1. Ti<sub>5</sub>Si<sub>3</sub> (P6<sub>3</sub>/mcm), Mg diffusion via vacancies, occupying the Ti lattice site, associated with a missing Ti atom: r2SCAN meta-GGA (remark: a structure wasn't relaxed in its final electronic state) magnetic moment of Mg (in the lowest state) 0 μB, relaxation volume (in the lowest state) -1.9 Å³, shortest Mg-Si distance (in the lowest state) 2.60 Å, shortest Mg-Ti distance (in the lowest state) 3.13 Å